Simulation summary

According to optB88-vdW//rev-vdW-DF2, RuOF₄ adsorbed on NH-precovered Ru(0001) with 7.9 NH per nm² (1.02 nm² cell) (remark: the same calculation in rev-vdW-DF2 missed its lab check on clean surfaces; the layer rearranges into a higher form than its reference, and a lower one may exist) has an adsorption energy (negative if bound) of -4.38 eV and a change in adsorption energy from the clean surface (positive if weaker) of 0.31 eV.
According to optB88-vdW//rev-vdW-DF2, CH3 adsorbed on Rh(211) precovered with 7.5 CH3 per nm² (1.07 nm² cell) (remark: the same calculation in rev-vdW-DF2 missed its lab check on clean surfaces) has an adsorption energy (negative if bound) of -1.23 eV and a change in adsorption energy from the clean surface (positive if weaker) of 1.11 eV.
At the r²SCAN+rVV10//rev-vdW-DF2 level, C₂H₂_ad on the CoAl(110) facet terminated by both Al and Co and already bearing Al(CH₃) at a surface density of 7.7 nm⁻² (0.91 nm² cell) (remark: the same calculation in rev-vdW-DF2 missed its lab check on clean surfaces; the slab's lower magnetic state isn't used) shows an adsorption energy (negative if bound) of -1.89 eV and a change in adsorption energy from the clean surface (positive if weaker) of 1.59 eV.
According to RPBE//rev-vdW-DF2, HMe-amd adsorbed on Al-terminated NiAl(100) (HMe-amd: N,N'-dimethylacetamidine) (remark: the same calculation in rev-vdW-DF2 missed its lab check) has an adsorption energy (negative if bound) of -1.73 eV and a formation energy (against CH4(g), NH3(g) and H2(g)) of 3.59 eV.
According to RPBE//rev-vdW-DF2, SiH₂I₂ adsorbed on the Si-terminated NbSi₂(101̄2) surface precovered with 13.7 Si atoms/nm² (1.53 nm² cell) (remark: the same calculation in rev-vdW-DF2 missed its lab check on clean surfaces; the layer has a lower arrangement that the search missed) has an adsorption energy (negative if bound) of 0.29 eV.
According to r²SCAN+rVV10, W(NtBu)2(NMe2)2 adsorbed on bare Pt(111) (coverage 0.60 per nm², intact) (remark: this method missed its lab check) has an adsorption energy (negative if bound) of -4.00 eV.
According to rev-vdW-DF2, the N₂H₄ adsorbate on Ir(211) with an existing adlayer of 1.6 C5H4Me per nm² (1.82 nm² cell) (remark: this method missed its lab check on clean surfaces) has an adsorption energy (negative if bound) of -1.65 eV.
According to RPBE//rev-vdW-DF2, AlI3 adsorbed on Al-terminated γ-TiAl(110) precovered with 8.8 Cl per nm² (1.37 nm² cell) (remark: the same calculation in rev-vdW-DF2 missed its lab check on clean surfaces; the surface itself rearranges; the layer rearranges into a higher form than its reference, and a lower one may exist; the layer has a lower arrangement that the search missed; the search may have missed a lower arrangement of the layer; may include a further rebuilding of the surface; the layer is metastable) has an adsorption energy (negative if bound) of -0.10 eV.
At the optB88-vdW//rev-vdW-DF2 level, SiH4 adsorbed on Ru/Si-terminated CsCl-type RuSi(110) precovered with 2.1 tmm per nm² (0.97 nm² cell, tmm: trimethylenemethane) (remark: the same calculation in rev-vdW-DF2 missed its lab check on clean surfaces; it may split as it lands) shows an adsorption energy (negative if bound) of -1.46 eV.
According to r²SCAN+rVV10, SiH3(NMe2) adsorbed on AlN(0001), with OH on three in four of the top Al atoms and H2O on the rest (coverage 1.00 per nm², intact) (remark: not checked against measurements; the slab has an unscreened polarization field; the surface is metastable, as it has a lower form; at best metastable, as a reacted form is lower in r2SCAN+rVV10) has an adsorption energy (negative if bound) of -0.59 eV.
At the ωB97M-V//r²SCAN+rVV10 level, B2H6 adsorbed on bare GaN(10-10) (coverage 1.01 per nm², intact) (remark: not checked against measurements; at best metastable, as a reacted form is lower in r2SCAN+rVV10) shows an adsorption energy (negative if bound) of -0.66 eV.
At the HSE06-D3//r²SCAN+rVV10 level, BCl₃ on fluorinated α-Al₂O₃(0001) with a terminal F coverage of 5.1 nm⁻² and a bridging F coverage of 5.1 nm⁻² (coverage 0.73 per nm², intact) (remark: not checked against measurements; at best metastable, as a reacted form is lower in r2SCAN+rVV10) shows an adsorption energy (negative if bound) of -0.51 eV.